Q: What does DD-PBE0 on HSE06 geometries give for La on Zr's site next to Ti on Zr's site in monoclinic ZrO2 [P21/c] (charge -2, spin 1/2, about C1 symmetry, nucleus: Zr with 7 O at 2.06 to 2.23 Å, 3.27 Å from the atom with the most spin) (remark: not checked against measurements)?
A: The CQ(⁹¹Zr) is -25.9 MHz.

Task: estimate the HSE06 result for a complex of a Si monovacancy and a P substitutional on Si in zircon-type ZrSiO4 (charge 0, spin 1/2, about Cs symmetry, nucleus: Zr with 8 O at 2.11 to 2.27 Å, 4.83 Å from the atom with the most spin).
Answer: CQ(⁹¹Zr) -14.4 MHz, electric field gradient asymmetry parameter 0.22 and Voronoi spin population of the atom -0.001 electrons

Task: estimate the r2SCAN on HSE06 geometries result for a complex of a N substitutional on O and an Al substitutional on Hf in ordered Hf0.5Zr0.5O2 [Pc] (polar orthorhombic phase, Hf and Zr in alternate (001) planes, charge +3, spin 1/2, on the O site with 2 Hf and 1 Zr at a mean 2.11 Å, about C1 symmetry, nucleus: Zr with 7 O at 2.05 to 2.32 Å, 3.11 Å from the atom with the most spin).
Answer: CQ(⁹¹Zr) -24.2 MHz and Voronoi spin population of the atom 0.012 electrons

Task: estimate the PBEsol on HSE06 geometries result for Ge on Al's site next to Zr on Al's site in wurtzite AlN [P63mc] (charge -1, spin 1/2, about Cs symmetry, nucleus: Zr with 4 N at 2.01 to 2.28 Å and 1 Ge at 2.60 Å, part of the defect and with the most spin) (remark: not checked against measurements).
Answer: CQ(⁹¹Zr) 39.4 MHz

Task: estimate the HSE06 result for a complex of a Zr substitutional on Si and a P substitutional on Si in alpha-quartz SiO2 (charge 0, spin 1/2, about C1 symmetry, nucleus: Zr with 5 O at 1.92 to 2.76 Å, part of the defect, 3.15 Å from the atom with the most spin) (remark: this charge is never the stable one).
Answer: CQ(⁹¹Zr) 44.9 MHz, electric field gradient asymmetry parameter 0.44, Voronoi spin population of the atom 0.002 electrons and atomic d spin population ρd (PAW sphere) 0.001 electrons

Task: estimate the DD-PBE0 on HSE06 geometries result for a complex of a Zr substitutional on Al and a F substitutional on O in α-Al2O3 [R-3c] (charge +1, spin 1/2, about C1 symmetry, nucleus: Zr with 5 O at 1.99 to 2.16 Å and 1 F at 2.12 Å, part of the defect and with the most spin) (remark: not checked against measurements).
Answer: CQ(⁹¹Zr) -42.5 MHz